1. Al$_{3}$Ga$_{5}$P$_{5}$As$_{3}$ (space group P1, #1), neutral antisite aluminum on the gallium sublattice (Al$_{Ga}$) (site 4 of 5), 32-atom host supercell, chemical potentials taken from the elemental phases: DFT-HSE06 formation energy -0.10 eV
2. Pb$_{4}$S$_{2}$TeSe, two-dimensional crystal: HSE06@PBE computed band gap 1.73 eV